When Zn substituting for Co in Co2Pd (space group P-3m1) (5.56% Zn) is calculated with PBE, the density of electronic states g(E) within roughly 0.4 eV on either side of the Fermi level is 1.069 states/eV per atom, the near-EF spin polarization is -63.75 %, the net spin magnetisation per cell is 31.81 Bohr magnetons and the largest local spin magnetic moment μ_spin is 1.801 Bohr magnetons.

We ran LDA on ZrTiPTe2 (space group R3m) and found that its V/N is 22 Å^3/atom.